DFT results

1. a-SiO$_{2}$ (4.1 Si-CH$_{3}$/nm²), Cl atom (in BCl2; bonded to B; one of 2 alike) of reacted BCl3 (split into CH3BCl2 (with CH3 from the slab, with no bond to the surface) and Cl (on Si)), surface concentration Γ = 0.69 nm⁻²: r2SCAN ΔSCF on r2SCAN+rVV10 geometries (remark: not checked against measurements; one small patch, and a learned potential made the glass; other products may be lower) Cl 2p3/2 core-level shift (CLS) from the line of Cl bound to B in gas-phase BCl$_{3}$ -1.50 eV, initial-state part of BE(Cl 2p3/2) − BE(2p3/2 of B-bonded Cl in BCl$_{3}$ gas) -0.83 eV, screening term in ΔE$_{B}$(Cl 2p3/2) relative to B-bound Cl in BCl$_{3}$(g) -0.67 eV
2. Ir(111), with a quarter layer of O in fcc hollows (2×2), Cl atom (bonded to Ta, and to Ir of the surface; one of 2 alike) of intact adsorbed TaCl5, coverage 0.98 per nm²: r2SCAN ΔSCF on r2SCAN+rVV10 geometries (remark: not checked against measurements; at best metastable, as a reacted form is lower; a bond of the surface opens) Cl 2p3/2 binding energy shift relative to Cl bonded to Ta in gas-phase TaCl$_{5}$ (2.32 Å from its heavy neighbor), with the adsorbate-free surface's work function added -1.98 eV, initial-state part of the Cl 2p3/2 shift (relative to Cl bonded to Ta in gaseous TaCl5, 2.32 Å from its heavy neighbour, after adding the adsorbate-free surface's work function) 0.36 eV, final-state (screening) part of the Cl 2p3/2 shift (relative to Cl bonded to Ta in gaseous TaCl5, 2.32 Å from its heavy neighbour, after adding the adsorbate-free surface's work function) -2.34 eV
3. pristine NiAl(110), Cl atom (bonded to Ti, and to Al of the surface; one of 4 alike) of intact adsorbed TiCl4, surface concentration Γ = 1.08 nm⁻²: r2SCAN ΔSCF on r2SCAN+rVV10 geometries (remark: not checked against measurements) Cl 2p3/2 binding energy plus the adsorbate-free surface's work function minus the 2p3/2 binding energy of Cl bonded to Ti in gaseous TiCl$_{4}$ -2.45 eV, ΔBE_initial(Cl 2p3/2) vs. Cl bonded to Ti in TiCl$_{4}$(g), with Φ of the adsorbate-free surface added -0.17 eV, final-state term of ΔBE(Cl 2p3/2) vs. Cl bonded to Ti in gas-phase TiCl$_{4}$, after adding the work function Φ of the adsorbate-free surface -2.28 eV
4. amorphous Al$_{2}$O$_{3}$ with 7.2 F atoms/nm², Cl atom (in Cl3Hf; bonded to Hf; Cl-Hf 2.32 Å; one of 2 alike) of reacted HfCl4 (split into Cl3Hf (on F and O) and Cl (on Al)), surface concentration Γ = 0.90 nm⁻²: r2SCAN ΔSCF on r2SCAN+rVV10 geometries (remark: not checked against measurements; one small patch, and a learned potential made the glass; the surface is metastable, as it has a lower form; other products may be lower) Cl 2p3/2 core-level shift (CLS) from the line of Cl bound to Hf in gas-phase HfCl$_{4}$ -1.08 eV, initial-state part of BE(Cl 2p3/2) − BE(2p3/2 of Hf-bonded Cl in HfCl$_{4}$ gas) -0.36 eV, screening term in ΔE$_{B}$(Cl 2p3/2) relative to Hf-bound Cl in HfCl$_{4}$(g) -0.72 eV
5. bare monoclinic HfO2(-111), Cl atom (in Cl3Hf; bonded to Hf, and to Hf of the surface; one of 2 alike) of the adsorbed product of the step HfCl4 → HfCl3* + Cl*, coverage 0.76 per nm²: r2SCAN ΔSCF on r2SCAN+rVV10 geometries (remark: not checked against measurements; the product may have lower forms) Cl 2p3/2 core-level shift (CLS) from the line of Cl bound to Hf in gas-phase HfCl$_{4}$ -2.19 eV, initial-state part of BE(Cl 2p3/2) − BE(2p3/2 of Hf-bonded Cl in HfCl$_{4}$ gas) -0.94 eV, screening term in ΔE$_{B}$(Cl 2p3/2) relative to Hf-bound Cl in HfCl$_{4}$(g) -1.25 eV
6. bare Ru(0001), Cl atom (bonded to Si, and to Ru of the surface) of intact adsorbed SiMe3Cl, coverage 0.99 per nm²: RPBE ΔSCF on r2SCAN+rVV10 geometries (remark: not checked against measurements; at best metastable, as a reacted form is lower) core-level Cl 2p3/2 binding-energy shift (relative to Cl bonded to Si in gaseous SiMe3Cl, after adding the adsorbate-free surface's work function) -0.66 eV
7. pristine AlN(10$\bar{1}$0), Cl atom (bonded to Al of the surface) of reacted SiH2Cl2 (split into ClH2Si (on Al and N) and Cl (on Al)), surface concentration Γ = 1.08 nm⁻²: HSE06 ΔSCF on r2SCAN+rVV10 geometries (remark: not checked against measurements; other products may be lower) Cl 2p3/2 core-level shift (CLS) from the line of Cl bound to Si in gas-phase SiH$_{2}$Cl$_{2}$ -2.31 eV
8. Mo(110), with half a layer of O in threefold hollows (2×1), Cl atom (in Cl4Mo; bonded to Mo; one of 2 alike) of reacted MoCl5 (split into Cl4Mo (on Mo and O) and Cl (on Mo)), coverage 0.89 per nm²: PBEsol ΔSCF on r2SCAN+rVV10 geometries (remark: not checked against measurements; other products may be lower) Cl 2p3/2 binding energy plus the adsorbate-free surface's work function minus the 2p3/2 binding energy of Cl bonded to H in gaseous HCl -4.53 eV
9. pristine NiSi(010) in the Pnma setting with b as the smallest lattice parameter, Cl atom (in Cl2P; bonded to P, and to Ni of the surface) of reacted PCl3 (split into Cl2P (on Ni and Si) and Cl (on Si)), surface concentration Γ = 0.89 nm⁻²: RPBE ΔSCF on r2SCAN+rVV10 geometries (remark: not checked against measurements; the thin slab distorts; the surface is metastable, as it has a lower form; other products may be lower) Cl 2p3/2 binding energy plus the adsorbate-free surface's work function minus the 2p3/2 binding energy of Cl bonded to P in gaseous PCl$_{3}$ -2.40 eV
10. pristine surface of amorphous InGaZnO$_{4}$, Cl atom (bonded to Si) of intact adsorbed SiH2Cl2, surface concentration Γ = 0.86 nm⁻²: r2SCAN ΔSCF on r2SCAN+rVV10 geometries (remark: not checked against measurements; one small patch, and a learned potential made the glass; at best metastable, as a reacted form is lower) Cl 2p3/2 core-level shift (CLS) from the line of Cl bound to Si in gas-phase SiH$_{2}$Cl$_{2}$ 0.29 eV, initial-state part of BE(Cl 2p3/2) − BE(2p3/2 of Si-bonded Cl in SiH$_{2}$Cl$_{2}$ gas) 1.58 eV, screening term in ΔE$_{B}$(Cl 2p3/2) relative to Si-bound Cl in SiH$_{2}$Cl$_{2}$(g) -1.29 eV
11. clean W(110), Cl atom (bonded to 3 W of the surface) of reacted SiMe3Cl (split into C3H9Si (on W) and Cl (on W)), surface concentration Γ = 0.88 nm⁻²: r2SCAN ΔSCF on r2SCAN+rVV10 geometries (remark: not checked against measurements; other products may be lower) core-level Cl 2p3/2 binding-energy shift (relative to Cl bonded to Si in gaseous SiMe3Cl, after adding the adsorbate-free surface's work function) -0.78 eV, initial-state part of the Cl 2p3/2 shift (relative to Cl bonded to Si in gaseous SiMe3Cl, after adding the adsorbate-free surface's work function) 2.49 eV, final-state (screening) part of the Cl 2p3/2 shift (relative to Cl bonded to Si in gaseous SiMe3Cl, after adding the adsorbate-free surface's work function) -3.27 eV
12. clean Cu(111), Cl atom (bonded to 3 Cu of the surface) of reacted SiCl2 (split into ClSi (on Cu) and Cl (on Cu)), surface concentration Γ = 1.14 nm⁻²: r2SCAN ΔSCF on r2SCAN+rVV10 geometries (remark: not checked against measurements; other products may be lower) Cl 2p3/2 binding energy plus the adsorbate-free surface's work function minus the 2p3/2 binding energy of Cl bonded to Si in gaseous SiCl$_{2}$ -2.95 eV, ΔBE_initial(Cl 2p3/2) vs. Cl bonded to Si in SiCl$_{2}$(g), with Φ of the adsorbate-free surface added 0.10 eV, final-state term of ΔBE(Cl 2p3/2) vs. Cl bonded to Si in gas-phase SiCl$_{2}$, after adding the work function Φ of the adsorbate-free surface -3.05 eV
13. pristine RuAl(110), Cl atom (bonded to Al and 2 Ru of the surface) of reacted HfCl4 (split into Cl3Hf (on Al and Ru) and Cl (on Al and Ru)), surface concentration Γ = 1.00 nm⁻²: PBEsol ΔSCF on r2SCAN+rVV10 geometries (remark: not checked against measurements; other products may be lower) Cl 2p3/2 binding energy plus the adsorbate-free surface's work function minus the 2p3/2 binding energy of Cl bonded to Hf in gaseous HfCl$_{4}$ -2.39 eV
14. bare Si(100), with buckled dimers (p(2×2)), Cl atom (bonded to S, and to Si of the surface; one of 2 alike) of intact adsorbed SOCl2, coverage 0.85 per nm²: r2SCAN ΔSCF on r2SCAN+rVV10 geometries (remark: not checked against measurements; at best metastable, as a reacted form is lower; a bond of the surface opens; less sure, as electrons probably drifted into a level that the hole pulls down) Cl 2p3/2 core-level shift (CLS) from the line of Cl bound to S in gas-phase SOCl$_{2}$ -2.13 eV, screening term in ΔE$_{B}$(Cl 2p3/2) relative to S-bound Cl in SOCl$_{2}$(g) -2.48 eV
15. clean Pd(111), Cl atom (in ClMoO2; bonded to Mo, and to Pd of the surface) of the adsorbed product of the step MoO2Cl2 → MoO2Cl* + Cl*, surface concentration Γ = 0.95 nm⁻²: RPBE ΔSCF on r2SCAN+rVV10 geometries (remark: not checked against measurements; the product may have lower forms) Cl 2p3/2 binding energy plus the adsorbate-free surface's work function minus the 2p3/2 binding energy of Cl bonded to Mo in gaseous MoO$_{2}$Cl$_{2}$ -2.88 eV
16. clean Rh(111), Cl atom (bonded to 3 Rh of the surface; one of 2 alike) of reacted Cl2 (split into 2 × Cl (on Rh)), surface concentration Γ = 1.01 nm⁻²: r2SCAN ΔSCF on r2SCAN+rVV10 geometries (remark: not checked against measurements; other products may be lower) change in Cl 2p3/2 binding energy from that of Cl bonded to Cl in Cl$_{2}$ vapour, after adding the surface's pre-adsorption work function -4.22 eV, initial-state (IS) contribution to the Cl 2p3/2 core-electron binding energy (CEBE) shift from Cl bound to another Cl atom in gaseous Cl$_{2}$, corrected by adding the adsorbate-free substrate's work function -0.19 eV, final-state contribution to the Cl 2p3/2 core-level shift relative to Cl bonded to Cl in gas-phase Cl$_{2}$ after adding the work function of the adsorbate-free surface -4.03 eV
17. β-Si3N4(0001) with 6.0 NH2 and 6.0 NH per nm², Cl atom (in AlClH2N; bonded to Al; accepting an H bond from N) of the adsorbed product of the step N-AlMeCl* + NH3 → N-AlCl(NH2)* + CH4 (earlier: AlMe2Cl monomer binds at N-H and loses Me as CH4), coverage 0.67 per nm²: r2SCAN ΔSCF on r2SCAN+rVV10 geometries (remark: not checked against measurements; the product may have lower forms) core-level Cl 2p3/2 binding-energy shift (relative to Cl bonded to Al in gaseous AlMe2Cl) -2.80 eV, initial-state part of the Cl 2p3/2 shift (relative to Cl bonded to Al in gaseous AlMe2Cl) -1.64 eV, final-state (screening) part of the Cl 2p3/2 shift (relative to Cl bonded to Al in gaseous AlMe2Cl) -1.16 eV
18. bare TiN(100), Cl atom (bonded to B, and to Ti of the surface; one of 3 alike) of intact adsorbed BCl3, coverage 0.86 per nm²: RPBE ΔSCF on r2SCAN+rVV10 geometries (remark: not checked against measurements) Cl 2p3/2 binding energy plus the adsorbate-free surface's work function minus the 2p3/2 binding energy of Cl bonded to B in gaseous BCl$_{3}$ -4.09 eV